Within DFT (PBEsol), GaInSc2N4 in R3m, No. 160 (+0.8% uniaxial deformation along [0001]) is found to have a mean transverse strain of -0.150 %.
Within DFT (r2SCAN), NaLi2AgI4 in I-42m (-1.5% uniaxial strain along [110]) is found to have a mean transverse strain of 0.568 %.
Within DFT (r2SCAN), tetragonal SiS2 in I-42d (-4.5% uniaxial strain along [001]) is found to have a mean transverse strain of 2.284 %.
Sn2Ge5Si in P3m1 (-1.5% uniaxial strain along [0001]) was studied in DFT (r2SCAN), where its mean transverse strain equals 0.310 %.
Within DFT (r2SCAN), CaCuO2 in P4/mmm (-1.5% uniaxial strain along [110]) is found to have a mean transverse strain of 0.330 %.
layered lithium cobalt oxide in R-3m, No. 166 (+1.2% uniaxial deformation along [1-100]) was studied in DFT (r2SCAN), where its mean transverse strain equals -0.263 %.
L10 PtCo (+1.2% uniaxial deformation along [110]) was studied in DFT (r2SCAN), where its mean transverse strain equals -0.460 %.
2H-tin disulfide in P-3m1, No. 164 (+2.4% uniaxial deformation along [11-20]) was studied in r2SCAN+D3(BJ), where its mean transverse strain equals -0.657 %.
wurtzite magnesium telluride (-2% uniaxial deformation along [11-20]) was studied in DFT (r2SCAN), where its mean transverse strain equals 0.648 %.
Al2Ga3PAs4 in R3m, No. 160 (-1.6% uniaxial deformation along [11-20]) was studied in hybrid DFT (HSE06), where its mean transverse strain equals 0.362 %.
Within DFT (r2SCAN), rhombohedral LaGaO3 in R-3c (-1% uniaxial strain along [0001]) is found to have a mean transverse strain of 0.239 %.
Within DFT (r2SCAN), AgAlO2 in P63/mmc (+1.5% uniaxial strain along [1-100]) is found to have a mean transverse strain of -0.262 %.
wurtzite ZnS in P63mc (-4.5% uniaxial strain along [1-100]) was studied in DFT (r2SCAN), where its mean transverse strain equals 1.329 %.
kesterite-type CZTSe (-1% uniaxial deformation along [001]) was studied in DFT (r2SCAN), where its mean transverse strain equals 0.382 %.
β-cristobalite-type GeO2 in I-42d (+2.4% uniaxial strain along [001]) was studied in hybrid DFT (HSE06), where its mean transverse strain equals -1.064 %.
B3N2As in I-4m2 (+1.5% uniaxial strain along [110]) was studied in DFT (r2SCAN), where its mean transverse strain equals -0.264 %.
Within DFT (PBEsol), PbVO2 in R-3m, No. 166 (+1% uniaxial deformation along [1-100]) is found to have a mean transverse strain of -0.695 %.
Hf2CN4 in P-3m1, No. 164 (+1% uniaxial deformation along [0001]) was studied in hybrid DFT (HSE06), where its mean transverse strain equals -0.275 %.
SnGeSi4 in P3m1 (-1.6% uniaxial strain along [0001]) was studied in DFT (r2SCAN), where its mean transverse strain equals 0.295 %.
Within DFT (r2SCAN), Al4Co5Ge in P4/mmm, No. 123 (-0.5% uniaxial deformation along [001]) is found to have a mean transverse strain of 0.170 %.
Within DFT (r2SCAN), Ni2PtPdGeSi in P4mm, No. 99 (-1.6% uniaxial deformation along [110]) is found to have a mean transverse strain of 0.466 %.
TiV2SiC4 in P3m1, No. 156 (+2.25% uniaxial deformation along [0001]) was studied in DFT (r2SCAN), where its mean transverse strain equals -0.624 %.
Within hybrid DFT (HSE06), MoLi2NaF6 in R-3, No. 148 (-1.5% uniaxial deformation along [0001]) is found to have a mean transverse strain of 0.500 %.
Mg2SrN2 in P-3m1, No. 164 (-1.5% uniaxial deformation along [1-100]) was studied in DFT (r2SCAN), where its mean transverse strain equals 0.332 %.
Mo2LaSi2C in P4/mmm, No. 123 (+0.8% uniaxial deformation along [110]) was studied in DFT (r2SCAN), where its mean transverse strain equals -0.224 %.
Within r2SCAN+D3(BJ), Pt2Sn3S8Se2 in P3m1, No. 156 (-1% uniaxial deformation along [11-20]) is found to have a mean transverse strain of 0.328 %.
SiP (silicon phosphide) in R3m, No. 160 (+2% uniaxial deformation along [1-100]) was studied in rev-vdW-DF2, where its mean transverse strain equals -0.467 %.
ZnSiN2 (zinc silicon nitride) in P3m1, No. 156 (+1.5% uniaxial deformation along [11-20]) was studied in DFT (r2SCAN), where its mean transverse strain equals -0.368 %.
Be2Cd2S3Se in R3m, No. 160 (-1% uniaxial deformation along [1-100]) was studied in DFT (r2SCAN), where its mean transverse strain equals 0.290 %.
Within DFT (r2SCAN), Ge3N4 in P31c (+2.4% uniaxial strain along [11-20]) is found to have a mean transverse strain of -0.633 %.
Within DFT (r2SCAN), ScGaAl2N4 in P3m1 (-1.5% uniaxial strain along [0001]) is found to have a mean transverse strain of 0.400 %.
Within DFT (r2SCAN), alpha-iron disilicide (+1% uniaxial deformation along [001]) is found to have a mean transverse strain of -0.221 %.